Simulation summary

Within hybrid DFT (HSE06), calcium-ferrite-type CaCo2O4 is found to have a calculated direct band gap of 3.55 eV and a calculated band gap in the presence of spin-orbit coupling of 3.55 eV.
Within GW (G0W0 from r2SCAN), ordered Hf0.5Zr0.5O2 [I41md] is found to have a calculated direct band gap of 5.97 eV, a quasi-particle pole strength at the valence band top of 0.77, a renormalisation factor Z at the conduction-band minimum of 0.82, a calculated band gap in the presence of spin-orbit coupling of 5.95 eV and a calculated minimum direct band gap with spin-orbit coupling of 5.98 eV.
Within hybrid DFT (HSE06), K2LiCuH4 [Fddd] is found to have a calculated direct band gap of 3.13 eV and a calculated band gap in the presence of spin-orbit coupling of 3.12 eV.
Within hybrid DFT (HSE06), Am2O2I [C2/m] is found to have a calculated direct band gap of 0.56 eV.
Cs2CuCl3 [C2/c] was studied in hybrid DFT (HSE06), where its calculated direct band gap equals 4.35 eV and its calculated band gap in the presence of spin-orbit coupling equals 4.29 eV.
EuAu2(SO4)4 [C2/m] was studied in hybrid DFT (HSE06), where its calculated direct band gap equals 0.09 eV.
Within r2SCAN+rVV10, ordered Rb0.2K0.8Cl [C2/m] is found to have a calculated direct band gap of 5.74 eV.
C8H10Li4O13 [C2221] was studied in r2SCAN+rVV10, where its calculated direct band gap equals 5.11 eV.
LiLaOSe [P4/nmm] was studied in hybrid DFT (HSE06), where its calculated direct band gap equals 3.70 eV, its calculated band gap in the presence of spin-orbit coupling equals 3.55 eV and its calculated minimum direct band gap with spin-orbit coupling equals 3.55 eV.
C10H4Br4N2 [P-1] was studied in r2SCAN+rVV10, where its calculated direct band gap equals 3.82 eV.
Ba2Zn(P3O9)2(O2)5 [C2/c] was studied in DFT (r2SCAN), where its calculated direct band gap equals 1.82 eV.
Ac2AlRhO6 [Fm-3m] was studied in hybrid DFT (HSE06), where its calculated direct band gap equals 3.11 eV, its calculated band gap in the presence of spin-orbit coupling equals 3.06 eV and its calculated minimum direct band gap with spin-orbit coupling equals 3.06 eV.